DFT results

Ge_Ga substituent at a Ga dangling-bond site with three N back-bonds near the SiO₂/polar-Al₀.₂₅Ga₀.₇₅N interfaces, 0.6 Å inside Al₀.₂₅Ga₀.₇₅N from interface 1, where its (0001) metal face meets SiO₂ / r2SCAN meta-GGA (remark: one site in one model; one charge is only metastable; includes a wider rearrangement of the stack; the carrier is trapped on other atoms nearby; the same calculation in HSE06 missed its lab check) / transition level above valence band of Al0.25Ga0.75N (0/-1): 3.34 eV